First-principles data

trigonal La₂Co₃ [P3̄m1] / r²SCAN+rVV10 / closest Co–Co contact distance: 2.37 Å / nearest-neighbour La–Co distance: 2.72 Å
VOF3 [Cmc21] / r²SCAN+rVV10 / nearest-neighbour V–O distance: 1.60 Å / nearest-neighbour V–F distance: 1.74 Å
triclinic PuPS₄ [P1̄] / r²SCAN+rVV10 / nearest-neighbour P–S distance: 2.00 Å / nearest-neighbour Pu–S distance: 2.78 Å
tetragonal ordered Mg₀.₅Zn₀.₅Se [P4̄m2] / r²SCAN+rVV10 / nearest-neighbour Zn–Se distance: 2.46 Å / nearest-neighbour Mg–Se distance: 2.55 Å
hexagonal chromium titanium aluminium carbide (TiCr₂AlC₂) [P6₃/mmc] / r2SCAN / nearest-neighbour Cr–C distance: 1.99 Å / nearest-neighbour Ti–C distance: 2.15 Å / nearest-neighbour Cr–Al distance: 2.71 Å
L-Mg₂NF / r2SCAN / nearest-neighbour Mg–F distance: 2.12 Å / nearest-neighbour Mg–N distance: 2.12 Å
tetragonal Ba₃Zr₂O₇ [I4/mmm] / r2SCAN / nearest-neighbour Zr–O distance: 2.09 Å / nearest-neighbour Ba–O distance: 2.64 Å
Ba6Se5S [C2/m] / r²SCAN+rVV10 / nearest-neighbour Ba–S distance: 3.24 Å / nearest-neighbour Ba–Se distance: 3.28 Å